compound; symmetry; functional; remark; unit-cell edge length c [angstrom]
Ta2CN; P3m1; GGA-PBEsol; doubtful; 5.866